compound  theory  remark  energy of reaction with all species adsorbed separately [eV]
dissociation of Si(CH3)2(OC(CF3)(CHC(CF3)(O)))* into Si(CH3)(OC(CF3)(CHC(CF3)(O)))* and CH3* on Ru(0001)  optB88-vdW//rev-vdW-DF2  not checked against measurements  -0.30